Compound & Symmetry & System & Functional & Remark & Surface energy per unit area [J m⁻²] & observed \\
\hline
monoclinic ZrO2 & P21/c & (010) surface, 10.5 Å film & DFT-LDA & doubtful: it includes the strain energy of another functional's geometry & 2.59 & ZrO2 (monoclinic, P21/c): mean surface energy 3.4 J/m² (surface enthalpy, anhydrous surface, averaged over facets, calorimetry on nanoparticles) \\